Computed values

When CsPt₂IrSe₆ (space group P-31m) is calculated with r²SCAN+rVV10, the heat of formation is -0.61 eV/atom.
We ran r²SCAN+rVV10 on Y2Te3 (space group Cmcm) (no spin) and found that its heat of formation is -1.63 eV/atom.
We ran r²SCANh on LiCaP7 (space group P213) and found that its heat of formation is -0.51 eV/atom.
When BaAg₂TiSe₄ (space group P2/c) is calculated with GGA-PBEsol, the heat of formation is -0.96 eV/atom.
When Cs2Ca(TeO3)2 (space group R-3m) is calculated with r²SCAN, the heat of formation is -1.84 eV/atom.
We ran r²SCAN+D4 on Ag₂TeBr₆ (space group R-3) and found that its heat of formation is -0.42 eV/atom.
We ran r²SCANh on BeClF (space group P2₁/c) and found that its heat of formation is -2.59 eV/atom.
Experimentally, SrP2O6 (phase not stated) has a formation enthalpy of -587.5 kcal/mol (derived from vapour pressure data, Knudsen effusion). When SrP2O6 (space group Cc) is calculated with r²SCAN, the heat of formation is -2.66 eV/atom.
When Zr₆CuBi₂ (space group P-62m) is calculated with r²SCAN, the heat of formation is -0.37 eV/atom.
When YGeB (space group P-6m2) is calculated with r²SCAN, the heat of formation is -0.55 eV/atom.
We ran r²SCAN+rVV10 on MgPtO3 (space group R-3) and found that its heat of formation is -1.62 eV/atom.
When TlYTe2 (space group R-3m) is calculated with HSE, the heat of formation is -1.25 eV/atom.
When Li₂Sn (space group P6/mmm) is calculated with r²SCAN, the heat of formation is -0.39 eV/atom.
When Li₃VO₄ (space group Cmcm) is calculated with r²SCAN, the heat of formation is -2.54 eV/atom.
We ran HSEsol on MgCdPN₃ (space group P2₁) and found that its heat of formation is -0.67 eV/atom.
When TiP-type HfP is calculated with r²SCAN, the heat of formation is -1.44 eV/atom.